Calculated properties

- interstitial H at the Σ5 (210)[001] symmetric tilt grain boundary in rock-salt TiN, A = 0.80 nm² per solute: RPBE (remark: not checked against measurements) Rice-Wang change in the work of separation per solute atom (negative if embrittling) (solute at its most stable site on either fracture surface) -0.45 eV
- WN (Pm-3m), interstitial C, preferred site, C with 6 W nearest neighbors, CH4 as C source and H2 as by-product: PBEsol on rescaled r2SCAN geometries (remark: not checked against measurements) solution energy (without zero-point energy) 1.48 eV, solution energy (with zero-point energy from r2SCAN) 0.95 eV
- Cu3Al (Pmmn), free-standing [010] nanowire (d = 0.77 nm), repeat unit Al5Cu15 (20 atoms), axes chosen so that a is shorter than b: RPBE on rescaled r2SCAN geometries (remark: not checked against measurements) excess energy over the bulk crystal (0 K) 0.550 eV/atom, excess energy per nominal surface area (0 K) 1.35 J/m²
- Si(100)-(2×1) fully covered by NH2–Si–Si–H dimers, all oriented the same way within the row, etch step (*Si)2(*SiH)Si(NH2) + HBr(g) → (*Si)(*SiH)SiBr(NH2) + *SiH (HBr breaking the Si-Si back bond), A_cell = 1.18 nm²: r2SCAN+rVV10 (remark: not checked against measurements) reaction energy (from the separated reactants to the product, at the best site found) -0.42 eV